Compound  Space group  Case  Functional  Remark  Substitution energy [eV]
Ga₃AlAs₄  P4̄m2, tetragonal  substitutional Si on the Ga site (site 2 of 2), doped at 1 in 12, biaxially strained by +1% in the (001) plane  SevenNet-0 (machine-learned potential)  -  0.66
β-Ge3N4  P63/m  Bi substituting for Ge, 1 in 12  PBEsol  doubtful  4.57
Si₅C  I4̄m2, tetragonal  substitutional B on the C site, 1/5 substitution  PBEsol  -  -0.72
tetragonal tungsten trioxide  P4/ncc, tetragonal  substitutional Nb on the W site, 1/8 substitution  PET-OMAD-S (machine-learned potential)  -  -0.17
NbMo₃CN₃  P3m1, trigonal  substitutional Se on the N site (site 2 of 3), 1/12 substitution  PBEsol  -  3.93
Cu2SnBi  P-6m2  In substituting for Sn, 1 in 8  PBE  -  0.10
SrCu₂O₂  Fddd, orthorhombic  substitutional Ba on the Sr site, 1/6 substitution  PBE  -  0.13
SiSn  P3m1, trigonal  substitutional Bi on the Sn site (site 1 of 3), 1/12 substitution  PBE  -  0.97
θ-CuGa2  P4/mmm  Fe substituting for Cu, 1 in 8  MACE-MPA-0 (machine-learned potential)  -  -0.15
Cd₃SSe₂  P3̄m1, trigonal  substitutional Al on the Cd site (next to 6 Se), 1/12 substitution  PBE  -  -0.59
In₂GaAsSb₂  P3m1, trigonal  substitutional Te on the Sb site (next to 1 Ga and 3 In), 1/12 substitution  PBE  doubtful: it includes the strain energy of another functional's geometry  -0.28
rhombohedral bismuth ferrite  R3c, rhombohedral  substitutional Sn on the Fe site, 1/6 substitution  revPBE  doubtful: it includes the strain energy of another functional's geometry  0.66
WMoS₄  P6̄m2, hexagonal  substitutional Cr on the W site, 1/4 substitution  r2SCAN+D3(BJ)  doubtful  0.96
Ga2PAs  C2  Ge substituting for P (site 3 of 3), 1 in 9  SevenNet-0 (machine-learned potential)  -  0.96
fcc copper  -  Nb on a lattice site, 1/27 substitution  r2SCAN  -  1.58
cinnabar cadmium telluride  P3₁21, trigonal  substitutional P on the Te site, 1/12 substitution  PBEsol  doubtful  1.15
ScTaGe2Te2  P4mm  Bi substituting for Ge, 1 in 8  PBE  doubtful: it includes the strain energy of another functional's geometry  1.12
WSiC2  P3m1  Ta substituting for W (site 1 of 2), 1 in 8  PBEsol  -  -0.87
rhombohedral BaTiO3  R3m  Fe substituting for Ti, 1 in 7  PBE  -  6.46
TaSi₅C₆  P3m1, trigonal  substitutional Ga on the Si site (site 4 of 5), 1/20 substitution  PBEsol  -  1.72
Cd₂Hg₄S₃Te₃  P3m1, trigonal  substitutional Bi on the S site (next to 3 Cd and 1 Hg), 1/9 substitution  PBE+D3(BJ)  doubtful: it includes the strain energy of another functional's geometry  2.08
TaVC  P3m1  N substituting for C, 1 in 9  PBE  -  -1.14
hafnium diselenide  P3̄m1, trigonal  substitutional Cl on the Se site, doped at 1 in 18, biaxially strained by -0.75% in the (0001) plane  PET-OMAD-S+D3(BJ) (machine-learned potential)  -  -0.80
BST50  Amm2, orthorhombic  substitutional N on the O site (site 1 of 4), 1/18 substitution  SevenNet-l3i5 (machine-learned potential)  -  4.95
thallium  P6₃/mmc, hexagonal  In on a lattice site, 1/36 substitution  PBE+D3(BJ)  doubtful: it includes the strain energy of another functional's geometry  0.05
cubic aluminum nitride  F4̄3m, cubic  substitutional C on the N site, 1/27 substitution  PBE  doubtful: it includes the strain energy of another functional's geometry  4.71
SrAuSi₃  I4mm, tetragonal  substitutional As on the Si site (5-fold site), 1/15 substitution  PET-MAD-S 1.6 (machine-learned potential)  -  -0.06
SrCu₂As₂  I4/mmm, tetragonal  substitutional Au on the Cu site, 1/10 substitution  LDA  doubtful: it includes the strain energy of another functional's geometry  0.26
D03 Mg₃La  -  substitutional Zr on the La site, 1/8 substitution  PET-OMat-S (machine-learned potential)  -  1.04
β-quartz-type beryllium fluoride  -  substitutional Au on the Be site, 1/9 substitution  PBE  doubtful: it includes the strain energy of another functional's geometry  8.11
Ga2AlP2Sb  P3m1  S substituting for P (next to 1 Al and 3 Ga), 1 in 8  MACE-MPA-0+D3(BJ) (machine-learned potential)  -  -0.44
In₃PAs₂  P3m1, trigonal  substitutional C on the P site, 1/4 substitution  PBEsol  -  3.29